Simulation summary

[HSEsol] 4H-SiC (P63mc), Be on Si's site next to P on C's site, in its lowest form at each charge (remark: the spin is unsure; not checked against measurements): relaxation volume (charge +1, Fermi level at the valence band top) = 6.2 Å³, relaxation volume (charge +1, Fermi level at the conduction band bottom) = 6.6 Å³, slope of the formation energy with tensile biaxial strain in the (001) plane (charge +1, Fermi level at the valence band top) = -127 meV/%, slope of the formation energy with tensile strain under uniaxial stress along [100] (charge +1, Fermi level at the valence band top, minimum over orientations) = -151 meV/%, slope of the formation energy with tensile strain under uniaxial stress along [100] (charge +1, Fermi level at the valence band top, maximum over orientations) = 0 meV/%